Computed values

compound; case; method; remark; log10 of the first-order pre-exponential factor for reaction of the adsorbed species in s⁻¹ at 400 °C; common logarithm of the forward reaction rate coefficient (per second, from the adsorbed state) at 400 °C
a-HfO2 (6.7 OH/nm²); "reaction [C5H7O2]* + MoCl5 → Cl* + [C5H7O2]MoCl4* at a full inhibitor layer of acetylacetone (enol) (bound by Hacac + OH* → C5H7O2* + H2O; 3.3 per nm²), less one molecule per cell,, 1.19 nm² cell, gas at 10 Pa"; transition-state theory on r2SCAN+rVV10; "not checked against measurements; its electronic state is in doubt; one patch of a glass that a learned potential made; with estimated vibrations"; 12.0; 4.9